| crystal | symmetry | functional | remark | result | lab value |
|---|---|---|---|---|---|
| cubic K4Br3Cl | No. 229 | GGA-PBE | - | ⟨ε∞⟩ 2.849; isotropically averaged refractive index n(λ → ∞) 1.688; Δn (ne − no) 0.000 | - |
| cubic SrMg3Se4 | No. 221 | GGA-PBEsol | doubtful | ⟨ε∞⟩ 6.818; isotropically averaged refractive index n(λ → ∞) 2.611 | - |
| tetragonal Zn4Te2SeS | No. 111 | GGA-PBEsol | doubtful | ⟨ε∞⟩ 8.174; isotropically averaged refractive index n(λ → ∞) 2.859 | - |
| rhombohedral lithium tantalate | No. 167 | GGA-PBEsol | - | ⟨ε∞⟩ 5.475; isotropically averaged refractive index n(λ → ∞) 2.340; Δn (ne − no) 0.106 | LiTaO3 (R3c): electronic permittivity 4.5 (single crystal, in the basal plane, 300 K, infrared reflectivity fit), refractive index 2.18, size of the birefringence 0.002 (stoichiometric, negative sign) |
| rhombohedral AlIn3O6 | No. 146 | GGA-PBE | - | ⟨ε∞⟩ 4.677; isotropically averaged refractive index n(λ → ∞) 2.163 | - |
| triclinic Ge2S3Se | No. 1 | GGA-PBEsol | - | ⟨ε∞⟩ 6.578; isotropically averaged refractive index n(λ → ∞) 2.565 | - |
| tetragonal PbTiO3 | P4mm | GGA-PBE | - | ⟨ε∞⟩ 6.152; isotropically averaged refractive index n(λ → ∞) 2.480 | electronic permittivity 7 (300 K), refractive index 2.75 (tetragonal, at 589 nm) |
| tetragonal calcium tungsten oxide | No. 141 | GGA-PBE | - | ⟨ε∞⟩ 3.212 | CaWO4 (I41/a): electronic permittivity 3.5 (single crystal, along c) |
| monoclinic CrMoO6 | No. 6 | PBE+D3(BJ) | - | ⟨ε∞⟩ 4.096; isotropically averaged refractive index n(λ → ∞) 2.024 | - |
| B1 gallium(III) nitride | - | DFT-LDA | doubtful | ⟨ε∞⟩ 8.374; isotropically averaged refractive index n(λ → ∞) 2.894 | GaN (hexagonal, P63mc): electronic permittivity 5.35 (298 K); GaN (wurtzite, P63mc): refractive index 2.35 (at 1000 nm) |
| monoclinic indium(III) sulfide | No. 8 | GGA-PBEsol | doubtful | ⟨ε∞⟩ 6.474; isotropically averaged refractive index n(λ → ∞) 2.544 | In2S3 (I41/amd): electronic permittivity 6.5; In2S3 (γ, P-3m1): refractive index 3.06 (300 K, As-doped) |
| cubic BaSrTiSnO6 | No. 216 | DFT-LDA | - | ⟨ε∞⟩ 5.079 | - |
| tetragonal Li8PNH2 | No. 82 | GGA-PBEsol | - | ⟨ε∞⟩ 6.100; isotropically averaged refractive index n(λ → ∞) 2.470 | - |
| Si3Ge3N8 | C2 | GGA-PBEsol | - | ⟨ε∞⟩ 5.193; isotropically averaged refractive index n(λ → ∞) 2.279 | - |
| cubic Zn4Se3S | No. 215 | GGA-PBE | - | ⟨ε∞⟩ 6.994; isotropically averaged refractive index n(λ → ∞) 2.645; Δn (ne − no) 0.000 | - |
| orthorhombic FePCl | No. 31 | GGA-PBE | doubtful | ⟨ε∞⟩ 20.34; isotropically averaged refractive index n(λ → ∞) 4.510 | - |